Relaxed structures from a DFT study of NH2 adsorbed on α-quartz SiO2(0001) with 9.7 F per nm²

They can include metastable forms and reference structures, such as a clean host or a free molecule. Learned potentials proposed many of the starting structures, and made any amorphous part.

A slab (F14H16NO70Si35, net moment 1 μB), relaxed in r2SCAN+rVV10 with the first 56 atoms held:
136
Lattice="12.8783 0 0 -6.4392 11.153 0 0 0 27" pbc="T T F"
O 4.898 0.035 5
H 0.004 0.703 5.009
O 0.299 1.628 5
H 8.283 2.296 5.009
O 8.578 3.221 5
H 3.683 3.89 5.009
O 3.978 4.815 5
H -0.916 5.483 5.009
O -0.621 6.408 5
H 7.363 7.076 5.009
O 7.658 8.001 5
H 2.764 8.669 5.009
O 3.058 9.595 5
H -1.836 10.263 5.009
H 6.634 0.006 5.192
H 2.035 1.599 5.192
H 10.314 3.192 5.192
H 5.714 4.786 5.192
H 1.115 6.379 5.192
H -3.485 7.972 5.192
H 4.794 9.565 5.192
O 7.541 0.274 5.441
O 2.942 1.867 5.441
O -1.658 3.46 5.441
O 6.621 5.053 5.441
O 2.022 6.647 5.441
O -2.578 8.24 5.441
O 5.701 9.833 5.441
Si 4.106 0.968 6.098
Si -0.493 2.562 6.098
Si 7.786 4.155 6.098
Si 3.187 5.748 6.098
Si -1.413 7.341 6.098
Si 6.866 8.935 6.098
Si 2.267 10.528 6.098
O 9.677 0.513 6.697
O 5.077 2.107 6.697
O 0.478 3.7 6.697
O 8.757 5.293 6.697
O 4.157 6.887 6.697
O -0.442 8.48 6.697
O -5.042 10.073 6.697
O -0.869 1.538 7.291
O 7.41 3.131 7.291
O 2.81 4.724 7.291
O -1.789 6.317 7.291
O 6.49 7.911 7.291
O 1.891 9.504 7.291
O -2.709 11.097 7.291
Si 10.744 0.739 7.89
Si 6.144 2.333 7.89
Si 1.545 3.926 7.89
Si -3.054 5.519 7.89
Si 5.224 7.113 7.89
Si 0.625 8.706 7.89
Si -3.974 10.299 7.89
O 6.638 0.921 8.493
O 2.031 2.508 8.476
O 10.319 4.107 8.494
O 5.721 5.699 8.487
O 1.119 7.294 8.493
O -3.478 8.887 8.488
O 4.802 10.481 8.486
O 10.048 1.575 9.089
O 5.446 3.169 9.086
O 0.856 4.76 9.093
O 9.125 6.353 9.084
O 4.535 7.953 9.09
O -0.074 9.539 9.087
O -4.679 11.133 9.079
Si 1.7 1.474 9.674
Si 9.998 3.07 9.691
Si 5.397 4.665 9.684
Si 0.802 6.256 9.69
Si -3.811 7.851 9.685
Si 4.504 9.45 9.696
Si -0.135 11.035 9.684
O 4.835 0.141 10.293
O 0.233 1.739 10.285
O 8.534 3.33 10.316
O 3.932 4.934 10.302
O -0.662 6.506 10.315
O 7.605 8.106 10.302
O 3.035 9.717 10.316
O 2.791 1.693 10.845
O 7.394 0.067 10.867
O -1.791 3.267 10.87
O 6.485 4.85 10.866
O 1.89 6.458 10.87
O -2.706 8.034 10.851
O 5.6 9.661 10.859
Si 4.074 0.952 11.468
Si -0.487 2.546 11.485
Si 7.786 4.143 11.495
Si 3.203 5.756 11.486
Si -1.416 7.326 11.485
Si 6.927 8.979 11.497
Si 2.276 10.533 11.482
O 9.66 0.526 12.11
O 5.06 2.086 12.074
O 0.505 3.662 12.1
O 8.756 5.267 12.126
O 4.174 6.89 12.093
O -0.44 8.46 12.105
O -4.944 10.078 12.063
O -0.873 1.534 12.68
O 7.388 3.124 12.687
O 2.817 4.746 12.686
O -1.796 6.327 12.695
O 6.494 7.965 12.686
O 1.889 9.519 12.685
O -2.762 11.107 12.66
Si 10.802 0.646 13.242
Si 6.173 2.236 13.22
Si 1.626 3.835 13.239
Si 5.308 7.053 13.228
Si 0.701 8.604 13.223
Si -2.984 5.412 13.252
Si -3.933 10.224 13.398
F 10.481 3.999 13.624
F 5.88 5.637 13.62
F -3.593 8.67 13.59
F 4.89 10.371 13.63
F 6.715 0.817 13.651
F 2.223 2.441 13.669
F 1.268 7.204 13.653
F -5.027 10.872 14.362
F 10.195 1.277 14.539
F 5.532 2.85 14.513
F 0.989 4.461 14.524
F 4.667 7.648 14.526
F 0.063 9.229 14.524
F 9.295 6.005 14.569
N -2.689 10.521 14.942
H -1.774 10.078 15.029
H 3.651 0.152 15.586

A slab (F14H16NO70Si35, net moment 1 μB), relaxed in r2SCAN+rVV10 with the first 56 atoms held:
136
Lattice="12.8783 0 0 -6.4392 11.153 0 0 0 27" pbc="T T F"
O 4.898 0.035 5
H 0.004 0.703 5.009
O 0.299 1.628 5
H 8.283 2.296 5.009
O 8.578 3.221 5
H 3.683 3.89 5.009
O 3.978 4.815 5
H -0.916 5.483 5.009
O -0.621 6.408 5
H 7.363 7.076 5.009
O 7.658 8.001 5
H 2.764 8.669 5.009
O 3.058 9.595 5
H -1.836 10.263 5.009
H 6.634 0.006 5.192
H 2.035 1.599 5.192
H 10.314 3.192 5.192
H 5.714 4.786 5.192
H 1.115 6.379 5.192
H -3.485 7.972 5.192
H 4.794 9.565 5.192
O 7.541 0.274 5.441
O 2.942 1.867 5.441
O -1.658 3.46 5.441
O 6.621 5.053 5.441
O 2.022 6.647 5.441
O -2.578 8.24 5.441
O 5.701 9.833 5.441
Si 4.106 0.968 6.098
Si -0.493 2.562 6.098
Si 7.786 4.155 6.098
Si 3.187 5.748 6.098
Si -1.413 7.341 6.098
Si 6.866 8.935 6.098
Si 2.267 10.528 6.098
O 9.677 0.513 6.697
O 5.077 2.107 6.697
O 0.478 3.7 6.697
O 8.757 5.293 6.697
O 4.157 6.887 6.697
O -0.442 8.48 6.697
O -5.042 10.073 6.697
O -0.869 1.538 7.291
O 7.41 3.131 7.291
O 2.81 4.724 7.291
O -1.789 6.317 7.291
O 6.49 7.911 7.291
O 1.891 9.504 7.291
O -2.709 11.097 7.291
Si 10.744 0.739 7.89
Si 6.144 2.333 7.89
Si 1.545 3.926 7.89
Si -3.054 5.519 7.89
Si 5.224 7.113 7.89
Si 0.625 8.706 7.89
Si -3.974 10.299 7.89
O 6.639 0.922 8.494
O 2.031 2.508 8.477
O 10.319 4.108 8.495
O 5.72 5.7 8.488
O 1.118 7.294 8.494
O -3.478 8.887 8.489
O 4.802 10.481 8.487
O 10.048 1.576 9.089
O 5.446 3.169 9.086
O 0.857 4.76 9.093
O 9.125 6.354 9.084
O 4.535 7.953 9.09
O -0.074 9.539 9.087
O -4.679 11.133 9.079
Si 1.7 1.474 9.675
Si 9.999 3.07 9.692
Si 5.397 4.665 9.685
Si 0.802 6.256 9.691
Si -3.812 7.851 9.686
Si 4.504 9.449 9.697
Si -0.134 11.035 9.685
O 4.836 0.141 10.294
O 0.234 1.739 10.287
O 8.535 3.329 10.318
O 3.933 4.933 10.304
O -0.661 6.505 10.317
O 7.606 8.106 10.305
O 3.035 9.716 10.319
O 2.791 1.693 10.845
O 7.394 0.067 10.868
O -1.79 3.267 10.872
O 6.485 4.849 10.867
O 1.89 6.458 10.871
O -2.706 8.033 10.852
O 5.6 9.661 10.861
Si 4.074 0.952 11.469
Si -0.487 2.545 11.487
Si 7.786 4.142 11.497
Si 3.203 5.756 11.488
Si -1.416 7.326 11.486
Si 6.927 8.98 11.499
Si 2.275 10.533 11.485
O 9.66 0.526 12.113
O 5.059 2.087 12.076
O 0.505 3.662 12.103
O 8.756 5.267 12.129
O 4.174 6.89 12.095
O -0.44 8.459 12.107
O -4.944 10.079 12.066
O -0.873 1.534 12.682
O 7.387 3.123 12.689
O 2.816 4.747 12.688
O -1.796 6.327 12.696
O 6.494 7.965 12.688
O 1.888 9.521 12.688
O -2.763 11.107 12.66
Si 10.802 0.646 13.244
Si 6.171 2.237 13.222
Si 1.626 3.835 13.242
Si 5.308 7.053 13.23
Si 0.699 8.606 13.226
Si -2.984 5.412 13.255
Si -3.934 10.227 13.401
F 10.481 4 13.629
F 5.88 5.637 13.623
F -3.593 8.675 13.598
F 4.891 10.371 13.632
F 6.711 0.818 13.656
F 2.224 2.442 13.673
F 1.266 7.206 13.658
F -5.029 10.877 14.363
F 10.196 1.277 14.542
F 5.53 2.853 14.514
F 0.989 4.462 14.527
F 4.668 7.648 14.529
F 0.058 9.232 14.525
F 9.296 6.006 14.571
N -2.69 10.534 14.942
H -1.778 10.084 15.037
H 3.658 0.175 15.574

A slab (F14H16NO70Si35, net moment 1 μB), relaxed in r2SCAN+rVV10 with the first 56 atoms held:
136
Lattice="12.8783 0 0 -6.4392 11.153 0 0 0 27" pbc="T T F"
O 4.898 0.035 5
H 0.004 0.703 5.009
O 0.299 1.628 5
H 8.283 2.296 5.009
O 8.578 3.221 5
H 3.683 3.89 5.009
O 3.978 4.815 5
H -0.916 5.483 5.009
O -0.621 6.408 5
H 7.363 7.076 5.009
O 7.658 8.001 5
H 2.764 8.669 5.009
O 3.058 9.595 5
H -1.836 10.263 5.009
H 6.634 0.006 5.192
H 2.035 1.599 5.192
H 10.314 3.192 5.192
H 5.714 4.786 5.192
H 1.115 6.379 5.192
H -3.485 7.972 5.192
H 4.794 9.565 5.192
O 7.541 0.274 5.441
O 2.942 1.867 5.441
O -1.658 3.46 5.441
O 6.621 5.053 5.441
O 2.022 6.647 5.441
O -2.578 8.24 5.441
O 5.701 9.833 5.441
Si 4.106 0.968 6.098
Si -0.493 2.562 6.098
Si 7.786 4.155 6.098
Si 3.187 5.748 6.098
Si -1.413 7.341 6.098
Si 6.866 8.935 6.098
Si 2.267 10.528 6.098
O 9.677 0.513 6.697
O 5.077 2.107 6.697
O 0.478 3.7 6.697
O 8.757 5.293 6.697
O 4.157 6.887 6.697
O -0.442 8.48 6.697
O -5.042 10.073 6.697
O -0.869 1.538 7.291
O 7.41 3.131 7.291
O 2.81 4.724 7.291
O -1.789 6.317 7.291
O 6.49 7.911 7.291
O 1.891 9.504 7.291
O -2.709 11.097 7.291
Si 10.744 0.739 7.89
Si 6.144 2.333 7.89
Si 1.545 3.926 7.89
Si -3.054 5.519 7.89
Si 5.224 7.113 7.89
Si 0.625 8.706 7.89
Si -3.974 10.299 7.89
O 6.63 0.915 8.477
O 2.039 2.515 8.495
O 10.321 4.106 8.488
O 5.717 5.701 8.494
O 1.121 7.295 8.489
O -3.478 8.888 8.487
O 4.799 10.481 8.494
O 10.046 1.575 9.086
O 5.456 3.167 9.093
O 0.846 4.761 9.084
O 9.135 6.359 9.09
O 4.526 7.946 9.087
O -0.08 9.541 9.079
O -4.669 11.136 9.089
Si 1.72 1.477 9.693
Si 9.997 3.071 9.685
Si 5.401 4.662 9.691
Si 0.788 6.258 9.687
Si -3.774 7.856 9.697
Si 4.465 9.441 9.685
Si -0.139 11.034 9.675
O 4.834 0.146 10.288
O 0.256 1.735 10.319
O 8.533 3.34 10.304
O 3.938 4.911 10.318
O -0.673 6.513 10.306
O 7.635 8.122 10.319
O 2.997 9.7 10.294
O 7.391 0.101 10.844
O 2.81 1.675 10.872
O -1.794 3.256 10.867
O 6.49 4.865 10.87
O 1.894 6.44 10.852
O -2.679 8.068 10.86
O 5.556 9.626 10.867
Si 4.113 0.953 11.488
Si -0.492 2.55 11.498
Si 7.803 4.163 11.488
Si 3.184 5.733 11.486
Si -1.351 7.387 11.5
Si 6.875 8.94 11.485
Si 2.235 10.512 11.469
O 9.661 0.494 12.074
O 5.106 2.069 12.104
O 0.477 3.675 12.129
O 8.774 5.297 12.094
O 4.162 6.866 12.106
O -0.345 8.486 12.065
O -5.057 10.086 12.112
O 11.987 1.532 12.691
O 7.417 3.154 12.688
O 2.803 4.735 12.697
O -1.785 6.374 12.689
O 6.488 7.929 12.69
O 1.836 9.517 12.662
O -2.712 11.096 12.683
Si 10.771 0.644 13.222
Si 6.227 2.242 13.242
Si -2.971 5.46 13.23
Si 5.3 7.012 13.226
Si -3.916 10.207 13.244
Si 1.615 3.82 13.255
Si 0.665 8.636 13.401
F 2.202 2.408 13.629
F 10.479 4.044 13.622
F 1.005 7.084 13.599
F -3.388 8.779 13.632
F 6.825 0.849 13.672
F 5.868 5.613 13.657
F 4.873 10.379 13.657
F -0.43 9.288 14.361
F 10.126 1.259 14.513
F 5.591 2.868 14.527
F 9.265 6.055 14.528
F 4.658 7.637 14.525
F -4.523 10.837 14.541
F 1.015 4.414 14.571
N 1.908 8.943 14.942
H 2.811 8.478 15.049
H 1.832 9.751 15.558

A slab (F14H16NO70Si35, net moment 1 μB), relaxed in r2SCAN+rVV10 with the first 56 atoms held:
136
Lattice="12.8783 0 0 -6.4392 11.153 0 0 0 27" pbc="T T F"
O 4.898 0.035 5
H 0.004 0.703 5.009
O 0.299 1.628 5
H 8.283 2.296 5.009
O 8.578 3.221 5
H 3.683 3.89 5.009
O 3.978 4.815 5
H -0.916 5.483 5.009
O -0.621 6.408 5
H 7.363 7.076 5.009
O 7.658 8.001 5
H 2.764 8.669 5.009
O 3.058 9.595 5
H -1.836 10.263 5.009
H 6.634 0.006 5.192
H 2.035 1.599 5.192
H 10.314 3.192 5.192
H 5.714 4.786 5.192
H 1.115 6.379 5.192
H -3.485 7.972 5.192
H 4.794 9.565 5.192
O 7.541 0.274 5.441
O 2.942 1.867 5.441
O -1.658 3.46 5.441
O 6.621 5.053 5.441
O 2.022 6.647 5.441
O -2.578 8.24 5.441
O 5.701 9.833 5.441
Si 4.106 0.968 6.098
Si -0.493 2.562 6.098
Si 7.786 4.155 6.098
Si 3.187 5.748 6.098
Si -1.413 7.341 6.098
Si 6.866 8.935 6.098
Si 2.267 10.528 6.098
O 9.677 0.513 6.697
O 5.077 2.107 6.697
O 0.478 3.7 6.697
O 8.757 5.293 6.697
O 4.157 6.887 6.697
O -0.442 8.48 6.697
O -5.042 10.073 6.697
O -0.869 1.538 7.291
O 7.41 3.131 7.291
O 2.81 4.724 7.291
O -1.789 6.317 7.291
O 6.49 7.911 7.291
O 1.891 9.504 7.291
O -2.709 11.097 7.291
Si 10.744 0.739 7.89
Si 6.144 2.333 7.89
Si 1.545 3.926 7.89
Si -3.054 5.519 7.89
Si 5.224 7.113 7.89
Si 0.625 8.706 7.89
Si -3.974 10.299 7.89
O 6.641 0.92 8.488
O 2.038 2.514 8.494
O 10.32 4.107 8.489
O 5.72 5.702 8.487
O 1.119 7.295 8.494
O -3.488 8.881 8.477
O 4.8 10.481 8.495
O 10.044 1.574 9.084
O 5.455 3.173 9.09
O 0.846 4.759 9.087
O 9.119 6.354 9.079
O 4.528 7.949 9.089
O -0.073 9.542 9.086
O -4.662 11.133 9.093
Si 1.722 1.476 9.69
Si 9.987 3.071 9.687
Si 5.424 4.67 9.697
Si 0.786 6.255 9.685
Si -3.819 7.847 9.675
Si 4.48 9.444 9.693
Si -0.122 11.038 9.685
O 4.853 0.153 10.304
O 0.258 1.724 10.317
O 8.525 3.326 10.304
O 3.955 4.936 10.319
O -0.683 6.514 10.295
O 7.593 8.113 10.288
O 3.016 9.703 10.319
O -2.727 8.066 10.845
O 7.405 0.07 10.867
O 2.809 1.678 10.871
O -1.786 3.253 10.852
O 6.52 4.881 10.86
O 1.876 6.439 10.868
O 5.569 9.64 10.872
Si 4.123 0.977 11.488
Si -0.496 2.546 11.486
Si 7.847 4.199 11.499
Si 3.196 5.753 11.485
Si -1.444 7.325 11.47
Si 6.873 8.918 11.488
Si 2.267 10.516 11.498
O 9.675 0.488 12.13
O 5.094 2.111 12.095
O 0.481 3.679 12.105
O 8.854 5.298 12.065
O 4.141 6.899 12.114
O -0.459 8.459 12.077
O -5.013 10.035 12.104
O -0.876 1.548 12.697
O 7.414 3.185 12.688
O 2.808 4.74 12.689
O -1.843 6.327 12.661
O 6.487 7.908 12.682
O 1.868 9.497 12.69
O -2.702 11.12 12.688
Si 6.228 2.273 13.23
Si 1.62 3.824 13.225
Si 5.283 7.019 13.244
Si 0.653 8.61 13.223
Si -3.892 10.208 13.243
Si 10.814 0.633 13.256
Si -3.014 5.446 13.4
F 6.799 0.857 13.623
F 10.206 3.893 13.597
F 5.811 5.591 13.632
F 4.961 10.373 13.628
F 2.188 2.424 13.656
F 1.194 7.192 13.657
F -3.293 8.815 13.672
F 8.771 6.095 14.363
F 5.586 2.868 14.528
F 0.979 4.448 14.525
F 4.678 7.649 14.542
F 0.011 9.225 14.515
F -4.529 10.834 14.528
F 10.216 1.227 14.572
N -1.767 5.749 14.941
H -0.859 5.293 15.035
H -1.85 6.547 15.569

A slab (F14H16NO70Si35, net moment 1 μB), relaxed in r2SCAN+rVV10 with the first 56 atoms held:
136
Lattice="12.8783 0 0 -6.4392 11.153 0 0 0 27" pbc="T T F"
O 4.898 0.035 5
H 0.004 0.703 5.009
O 0.299 1.628 5
H 8.283 2.296 5.009
O 8.578 3.221 5
H 3.683 3.89 5.009
O 3.978 4.815 5
H -0.916 5.483 5.009
O -0.621 6.408 5
H 7.363 7.076 5.009
O 7.658 8.001 5
H 2.764 8.669 5.009
O 3.058 9.595 5
H -1.836 10.263 5.009
H 6.634 0.006 5.192
H 2.035 1.599 5.192
H 10.314 3.192 5.192
H 5.714 4.786 5.192
H 1.115 6.379 5.192
H -3.485 7.972 5.192
H 4.794 9.565 5.192
O 7.541 0.274 5.441
O 2.942 1.867 5.441
O -1.658 3.46 5.441
O 6.621 5.053 5.441
O 2.022 6.647 5.441
O -2.578 8.24 5.441
O 5.701 9.833 5.441
Si 4.106 0.968 6.098
Si -0.493 2.562 6.098
Si 7.786 4.155 6.098
Si 3.187 5.748 6.098
Si -1.413 7.341 6.098
Si 6.866 8.935 6.098
Si 2.267 10.528 6.098
O 9.677 0.513 6.697
O 5.077 2.107 6.697
O 0.478 3.7 6.697
O 8.757 5.293 6.697
O 4.157 6.887 6.697
O -0.442 8.48 6.697
O -5.042 10.073 6.697
O -0.869 1.538 7.291
O 7.41 3.131 7.291
O 2.81 4.724 7.291
O -1.789 6.317 7.291
O 6.49 7.911 7.291
O 1.891 9.504 7.291
O -2.709 11.097 7.291
Si 10.744 0.739 7.89
Si 6.144 2.333 7.89
Si 1.545 3.926 7.89
Si -3.054 5.519 7.89
Si 5.224 7.113 7.89
Si 0.625 8.706 7.89
Si -3.974 10.299 7.89
O 6.638 0.922 8.495
O 2.041 2.513 8.489
O 10.318 4.107 8.494
O 5.72 5.701 8.489
O 1.121 7.295 8.487
O -3.48 8.887 8.494
O 4.791 10.474 8.477
O 10.055 1.573 9.093
O 5.445 3.168 9.084
O 0.856 4.766 9.09
O 9.126 6.352 9.087
O 4.518 7.947 9.079
O -0.07 9.543 9.089
O -4.672 11.135 9.086
Si 1.718 1.478 9.685
Si 10.001 3.069 9.69
Si 5.387 4.665 9.687
Si 0.825 6.263 9.697
Si -3.814 7.847 9.685
Si 4.46 9.441 9.675
Si -0.12 11.037 9.692
O 4.855 0.143 10.318
O 0.253 1.746 10.304
O 8.538 3.319 10.316
O 3.926 4.92 10.305
O -0.645 6.53 10.319
O 7.595 8.106 10.294
O 2.993 9.706 10.288
O 5.551 9.658 10.846
O 7.409 0.081 10.872
O 2.805 1.662 10.868
O -1.79 3.271 10.871
O 6.493 4.847 10.852
O 1.92 6.475 10.86
O -2.724 8.033 10.868
Si 4.106 0.955 11.498
Si -0.476 2.569 11.488
Si 7.783 4.139 11.486
Si 3.248 5.794 11.5
Si -1.404 7.346 11.485
Si 6.834 8.917 11.47
Si 2.273 10.512 11.488
O 9.704 0.475 12.104
O 5.075 2.08 12.13
O 0.495 3.703 12.095
O 8.76 5.272 12.107
O 4.254 6.893 12.065
O -0.459 8.492 12.113
O -5.059 10.053 12.076
O -0.862 1.56 12.688
O 7.403 3.14 12.696
O 2.814 4.78 12.689
O -1.791 6.334 12.688
O 6.437 7.92 12.662
O 1.887 9.502 12.683
O -2.731 11.088 12.689
Si 10.826 0.648 13.242
Si 1.628 3.867 13.23
Si -2.979 5.418 13.225
Si 0.683 8.613 13.244
Si -3.948 10.203 13.223
Si 6.215 2.225 13.255
Si 5.266 7.039 13.4
F 6.802 0.813 13.628
F 2.202 2.451 13.623
F 5.603 5.485 13.595
F 1.211 7.185 13.633
F 10.467 4.018 13.656
F -3.409 8.785 13.659
F 4.985 10.408 13.671
F 4.173 7.689 14.364
F 10.19 1.274 14.528
F 0.986 4.462 14.528
F 9.259 6.042 14.526
F 0.077 9.243 14.542
F -4.59 10.821 14.513
F 5.617 2.82 14.572
N 6.51 7.335 14.943
H 7.421 6.883 15.035
H 6.42 8.123 15.583
